formula & space group & case & functional & result \\
\hline
IrOs3Si4 & R3, rhombohedral & - & DFT-r2SCAN & volume per atom 13.6 Å^3/atom \\
Zr3Ag2Al & P4/mmm & neutral Al vacancy, Al-rich & DFT-r2SCAN & ΔE_f 3.15 eV \\
CuSiO3 & P4/m, tetragonal & - & r²SCAN+U+rVV10 & maximum atomic magnetic moment μ_max 0.74 μ_B; magnetisation μ_0M 0.00 T; energy of the lowest non-ferromagnetic order relative to the ferromagnetic state -2 meV per magnetic atom \\
CaGe & I41/amd, tetragonal & - & DFT-r2SCAN & net magnetic moment μ 0.00 μ_B/atom \\
LiGdHg7Cd7Te8Se8 & P1 & - & DFT-HSE06 & computed band gap E_g 0.84 eV \\
ZrPtBa3S6 & Cc, monoclinic & substitutional potassium impurity at the barium site & the study of a defect (r²SCAN, against HSE06's band edges, with one trapped carrier's self-interaction removed) & energy of formation of the defect with the Fermi energy at the gap centre, in the growth limit that favours it 0.18 eV \\
Sc4CsSiO2Te2 & P4/mmm, tetragonal & - & DFT-r2SCAN & net magnetic moment μ 0.00 μ_B/atom \\
Rb2CdO2 & P21/c & - & DFT-r2SCAN & volume per atom 21.2 Å^3/atom \\
AuBa2I3 & P21/m, monoclinic & (112)-oriented surface & r²SCAN+rVV10 & specific surface energy 0.36 J/m^2 \\
Ni2W4O11Te2 & I4/mmm & neutral O vacancy & DFT-r2SCAN & M_tot(with vacancy) − M_tot(pristine) 2.23 μ_B \\
HfBaSe3 & Pnma, orthorhombic & (001)-oriented surface & r²SCAN+rVV10 & specific surface energy 0.67 J/m^2 \\
WNb2O8 & Pmn21, orthorhombic & - & DFT-r2SCAN & net magnetic moment μ 0.00 μ_B/atom \\
AlPt3GeSi & P21/c, monoclinic & (30-2)-oriented surface & DFT-r2SCAN & work function 4.57 eV \\
CsLu2Zr2N5 & R-3m & - & DFT-r2SCAN & shear modulus 87 GPa; Young's modulus of elasticity 219 GPa \\
CuLa3S5 & Pnma, orthorhombic & - & DFT-HSE06 & computed direct band gap 1.84 eV; bandgap calculated with spin–orbit coupling (SOC) 1.84 eV \\
Sr2Ca2Be3SO4F12 & P-4, tetragonal & - & r²SCAN+rVV10 & ΔH_f -3.56 eV per atom \\